First-principles data

crystal	system	theory	remark	segregation energy from a substitutional site in bulk Cu (negative if bound) [eV]
P at the Σ9 (111)/(-1-15)[1-10] asymmetric tilt grain boundary in fcc Cu	substituting on the most open Cu site, one solute atom per 1.00 nm²	r2SCAN	this method missed its lab check	-0.04